r2SCAN's bands fitted to HSE06's (with spin-orbit coupling) predicts that trigonal ordered Cs₀.₅Na₀.₅SnSb [P3m1] (temperature: 600, bands: hse06, carriers: electrons, doping: 19) has a SOC-included HSE06 gap of the input bands of 0.34 eV.
r2SCAN+U gives the (101̄1) surface of trigonal Pt₂TiO₆ [P321] (remark: may be polar) a specific surface energy of 1.66 J m-2.
r2SCAN meta-GGA predicts that Li4SiSb3 [Im-3m] has a ΔH_f of -0.23 eV atom⁻¹.
BSE on r2SCAN predicts that rhombohedral BiNOF₆ [R3] has an O K-edge XLD of 15.78 Mb and a redshift of the first oxygen K-edge peak from the conduction band onset by the Bethe-Salpeter equation of 8.2 eV.
r2SCAN meta-GGA predicts that LiTaO2 [R3m] has a bulk elastic modulus of 171 GPa.
r2SCAN meta-GGA gives monoclinic Y₅Ru₂O₁₂ [C2/m] (remark: without scattering by spins) a κ_L along a at 300 K (BTE, r2SCAN) of 9.49 W/m-K, a lattice contribution to the thermal conductivity along b at 300 K (Boltzmann transport, r2SCAN meta-GGA) of 13.56 W/m-K, a r2SCAN BTE lattice thermal conductivity along c at 300 K of 8.19 W/m-K, a Tr(κ_L)/3 of the isotopically pure material at 300 K (BTE, r2SCAN functional) of 10.53 W/m-K and a r2SCAN Boltzmann-transport lattice thermal conductivity κ_l along the best-conducting direction at 300 K of 13.56 W/m-K.
PBEsol, with the gap widened to HSE06's gives tetragonal ordered CdGe₀.₅Si₀.₅P₂ [I4̄] (carriers: holes) an ion-clamped dielectric constant (E_g increased to the HSE06 value) of 9.9 and a static dielectric constant with the band gap corrected to the HSE06 value of 12.4.
fully quasi-harmonic phonons in HSE06 (with r2SCAN's k-mesh correction) predicts that monoclinic NaCuO₂ [C2/m] has an α_V/3 (300 K, full QHA, HSE06) of 20.9 ppm/°C.
r2SCAN+rVV10 gives tetragonal Cd₂ZnBe₇Te₁₀ [P4̄m2] a ΔH_f of -0.44 eV atom⁻¹.
r2SCAN+U predicts that tetragonal Cu₂Pd₃O₅ [P4₂/m] (temperature: 300) (remark: without scattering by spins) has a lattice thermal conductivity along the most conductive direction at 300 K (BTE, r2SCAN+U) of 48.62 W/m-K, an average κ_L at 300 K without isotope scattering (r2SCAN+U, phonon BTE) of 50.66 W/m-K, a lattice thermal conductivity along the a axis at 300 K from the Boltzmann transport equation with r2SCAN+U of 48.62 W/m-K, a r2SCAN+U phonon thermal conductivity in the b direction at 300 K from the Boltzmann transport equation of 48.62 W/m-K and a c-axis lattice thermal conductivity at 300 K from the Boltzmann transport equation with r2SCAN+U of 46.33 W/m-K.
r2SCAN+rVV10 predicts that orthorhombic Ba₃Bi₂ [Pnma] has a V/N of 45.4 Å³ per atom.
r2SCAN, from the Fermi surface gives tetragonal TlSe [I4/mmm] an average plasma frequency ω_p of 6.12 eV.
r2SCAN+D4 predicts that trigonal SbTe₂ [P3̄m1] has a mass density of 6.49 g cm⁻³, a decomposition energy ΔE_d (compound minus competing phases) of 68 meV per atom and a density of states at the Fermi level of 0.68 per eV per atom.
r2SCAN+rVV10 predicts that pyrite-type CdSe₂ has a theoretical electronic band gap of 1.01 eV.
DD-r2SCANH with spin-orbit coupling predicts that hexagonal WS₂ [P6₃/mmc] has a DD-r²SCANH direct–fundamental gap difference E_g,dir − E_g of 0.99 eV.
r2SCAN meta-GGA gives tetragonal RaLa₂ZnTe₅ [I4/mcm] (temperature: 300) a r2SCAN BTE lattice thermal conductivity along c at 300 K of 0.51 W/m-K.
r2SCAN+rVV10 predicts that the (111) surface of Cs2InSbCl6 [Fm-3m] has an ionization energy of 4.57 eV.
r2SCAN with the gap of HSE06, with independent particles gives triclinic Sn₃WO₆ [P1̄] an extinction coefficient k of the film at 193 nm of 1.31 and an index of refraction of the film at 193 nm of 2.14.
r2SCAN+rVV10 predicts that Cs6PdTa4F28 [P-1] has a bulk elastic modulus of 19 GPa.
HSE06 hybrid DFT gives AlN (temperature: 300) a highest principal lattice thermal conductivity at 300 K from the Peierls–Boltzmann equation with the HSE06 hybrid functional of 343.51 W/m-K, a κ_L,avg (300 K, isotopically pure, BTE, HSE06) of 333.26 W/m-K, a four-phonon scattering rate normalized to the total rate for heat-carrying phonons at 300 K (BTE at the HSE06 level) of 2.0 %, a phonon mean free path at which the normalized cumulative κ_L reaches 0.5 (BTE with HSE06, T = 300 K) of 259.5 nm, a κ_lat (a axis, 300 K, HSE06 BTE) of 343.51 W/m-K and a b-axis lattice thermal conductivity at 300 K (HSE06, phonon BTE) of 343.51 W/m-K. Measurements on it find a thermal conductivity of 285 W/(m K) (300 K).
r2SCAN meta-GGA predicts that cubic K₃BaNb₄O₁₂ [Im3̄m] has a net transport spin polarization along the majority-spin direction of 0.00 %, a minimum directional plasma frequency of 2.87 eV, a free-carrier plasma frequency along the direction where it is highest of 2.87 eV, a resistivity scaling figure of merit ρ_0 × λ of 31.2 10⁻¹⁶ Ω m², a (ρλ)_min (best transport axis) of 31.2 10⁻¹⁶ Ω m² and a highest ρλ among the transport axes of 31.2 10⁻¹⁶ Ω m².
r2SCAN meta-GGA predicts that the (101̄7) surface of rhombohedral LiBiS₂ [R3̄m] has a specific surface energy of 0.32 J m-2.
r2SCAN meta-GGA predicts that Li8NiPd3Si4 [P-43m] (spin-orbit: if heavy) has a ρ_ph(300 K) along the best-conducting direction (r2SCAN, SOC-corrected where applicable) of 12.70 μΩ cm, a maximum-to-minimum directional resistivity ratio from r2SCAN with any spin-orbit coupling correction of 1.00, a phonon-limited resistivity at 77 K from the Ziman formula (r2SCAN, including any spin-orbit correction) of 1.65 μΩ cm, a temperature coefficient of the phonon-limited resistivity at 300 K (r2SCAN, with any spin-orbit correction) of 0.389 % per K, a Drude momentum relaxation time of electrons at 300 K in r2SCAN, with any spin-orbit coupling correction included of 10.1 fs and a ħω_p (r2SCAN, incl. any SOC correction) of 6.18 eV.
Boltzmann transport at a constant relaxation time (r2SCAN's bands fitted to HSE06's, with spin-orbit coupling) predicts that tetragonal MoGe₂ has an undoped Seebeck coefficient at 600 K of -4 μV/K, an electron m*_cond at n = 10²⁰ cm⁻³ and 600 K of 0.39 m_e, a thermopower at 600 K for electron doping of 10²⁰ cm⁻³ within the constant scattering time approximation of -8 μV/K, a hole m*_cond at p = 10²⁰ cm⁻³ and 600 K of 0.35 m_e, a thermopower at 600 K for hole doping of 10²⁰ cm⁻³ within the constant scattering time approximation of -1 μV/K and a complexity factor N_v*K* at an electron doping level of 10²⁰ cm⁻³ and T = 600 K of 2.5.